MACE-MPA-0 (machine-learned potential) predicts that tetragonal NaHgSbSe4 (space group I-4, tetragonal) (remark: doubtful: it relaxed to a cell whose proportions differ from the given one's by over 8%) has a volume of 34 Å³/atom.
HISS predicts that W2Ni (space group I4/mcm) has a volume of 14 Å³/atom.